DFT results

1. BeTe (F-43m), in tension along [110], other stresses relaxed: r²SCAN (remark: not checked against measurements) engineering tensile strain at peak stress 25 %